{"formula": "tetragonal NpPd₂Si₂", "sg": "#139", "xc": "PBEsol+SOC", "remark": "not the ground state", "magnetic moment [μB/atom]": 0.65}
{"formula": "orthorhombic MoCo₇", "sg": "#47", "case": "on the lattice of FeCo7", "xc": "DFT (PBEsol)", "magnetic moment [μB/atom]": 1.02}
{"formula": "tetragonal CaMnRuSi₂", "sg": "#119", "case": "spins parallel", "xc": "BEEF-vdW", "magnetic moment [μB/atom]": 0.46}
{"formula": "monoclinic TaNbVWTe₈", "sg": "#8", "case": "+3% biaxial strain in the (100) plane", "xc": "r²SCAN+rVV10", "remark": "doubtful", "magnetic moment [μB/atom]": 0.19}
{"formula": "2H-vanadium ditelluride", "sg": "#194", "case": "on the lattice of TaTe2", "xc": "DFT-LDA", "magnetic moment [μB/atom]": 0.25}
{"formula": "monoclinic Fe₂Pd₈Ni", "sg": "#12", "xc": "TM", "magnetic moment [μB/atom]": 0.89}
{"formula": "tetragonal Ni₅LiP", "sg": "#123", "case": "+4.5% uniaxial strain along [110], other dimensions held", "xc": "r2SCAN meta-GGA", "magnetic moment [μB/atom]": 0.17}
{"formula": "hexagonal NiGaO₃", "sg": "#194", "case": "on the lattice of MnGaO3", "xc": "SCAN", "magnetic moment [μB/atom]": 0.20}